Q: What does r²SCAN0 give for Pb substituting for In (site 1 of 2) in In2Ga2SeTe3 (P3m1) (1 in 8) (remark: doubtful)?
A: The total magnetic moment per cell is 0.500 μ_B and the maximum local spin moment is 0.071 μ_B.

Q: What does DFT (r2SCAN) give for BaAu3Ge (I4mm)?
A: The electronic density of states near the Fermi level (within about 0.2 eV) is 0.427 states/eV per atom.

Task: estimate the DFT (PBEsol) result for S<sub>2</sub>Sc<sub>6</sub>Te<sub>3</sub> (C2).
Answer: shear sound speed (polycrystalline) 2.515 km/s and θ<sub>D</sub>^el 296.0 K

Q: What does DFT (r2SCAN) give for a neutral Cs vacancy in CsRbAg2HfSe4 (P2) (36-atom cell)?
A: The average outward displacement of the defect's nearest neighbors is -0.068 Å and the maximum host-atom displacement is 0.450 Å.

Q: What does r²SCAN+D3(BJ) give for a neutral platinum vacancy defect (Vac<sub>Pt</sub>) (site 3 of 4) in Pt<sub>4</sub>S<sub>2</sub>Se<sub>5</sub>Te (P3m1) (36-site supercell)?
A: The electronic density of states near the Fermi level (within about 0.4 eV) is 0.315 states/eV per atom.

Task: estimate the HISS result for a (11-20)-oriented surface of LaRu (P6<sub>3</sub>/mmc) (t<sub>film</sub> = 4.9 Å).
Answer: calculated energy band gap 0.0 eV

Task: estimate the DFT-LDA result for Ir<sub>2</sub>Sc<sub>3</sub>Sn (P4/mmm).
Answer: calculated energy band gap 0.0 eV

Q: What does hybrid DFT (HSE06) give for a (100)-oriented surface of Au<sub>2</sub>Zn<sub>3</sub> (Fdd2) (t<sub>film</sub> = 9.2 Å)?
A: The work function Φ is 4.7 eV.

Task: estimate the PET-OMat-S (machine-learned potential) result for Al<sub>3</sub>RhRu<sub>2</sub> (P4/mmm).
Answer: E<sub>f</sub> -0.8 eV per atom

Task: estimate the TM result for Sc4SeS3Te2 (Cm) (remark: doubtful).
Answer: effective mass of electrons 0.52 m_0

Task: estimate the DFT (r2SCAN) result for a (11-20)-oriented surface of HgPSb (P3m1) (t<sub>film</sub> = 5.8 Å).
Answer: ionization energy 4.8 eV

Task: estimate the hybrid DFT (HSE06) result for Fe<sub>3</sub>GaNi<sub>4</sub> (Fmmm).
Answer: electronic density of states near the Fermi level (within about 0.4 eV) 0.364 states/eV per atom, spin polarization ratio near the Fermi energy -35.53 % and maximum local spin moment 3.212 μ_B

Task: estimate the DFT (PBEsol) result for GaPd<sub>3</sub> (P6<sub>3</sub>/mmc).
Answer: density 11.22 g/cc, avg. NN distance r<sub>NN</sub> 2.698 Å, lattice parameter a 5.511 Å, unit-cell parameter c 4.378 Å and average distance d<sub>avg</sub> from Ga to the 12 nearest atoms 2.727 Å

Task: estimate the HSEsol result for AgAuCl<sub>4</sub>Cs<sub>2</sub>F<sub>2</sub> (Fmmm) (remark: doubtful: it includes the strain energy of another functional's geometry).
Answer: mixing energy relative to Cs<sub>2</sub>AgAuF<sub>6</sub> and Cs<sub>2</sub>AgAuCl<sub>6</sub> in the I4/mmm structure 15.41 meV/atom

Task: estimate the DFT-LDA result for a neutral copper vacancy defect (Vac<sub>Cu</sub>) in Ag<sub>7</sub>Cu (I4/mmm) (Ag-rich environment, 32 atoms per supercell) (remark: doubtful: it includes the strain energy of another functional's geometry).
Answer: formation enthalpy 1.2 eV

Task: estimate the HSE12s result for a (100)-oriented surface of MgSiSr (Pnma) (t<sub>film</sub> = 3.9 Å).
Answer: calculated energy band gap 0.0 eV